intermetallic BaAg₂Sn₂ (Fmmm) was studied in DFT (r2SCAN), where its density of states within about 0.4 eV of the Fermi energy equals 0.380 states/eV per atom.

The (101) surface of Ti2Pd3Ag (P4/mmm) (11.0 Å film) was studied in DFT (r2SCAN) (remark: doubtful: it includes the strain energy of another functional's geometry), where its surface energy σ equals 1.81 J m⁻².

O_F in CsHgFCl₂ (P2₁/m) (1 out of 6) was studied in hybrid DFT (HSE06), where its calculated E_gap (HOMO-LUMO) equals 2.799 eV, its total spin magnetic moment of the cell equals 1 μ_B and its largest atomic spin magnetic moment equals 0.761 μ_B.

Neutral V_S in PtRh₂S₄ (platinum rhodium sulfide) (I4₁/amd) (28-atom simulation cell, with respect to the elemental phases) was studied in DFT (r2SCAN), where its formation energy equals 2.44 eV.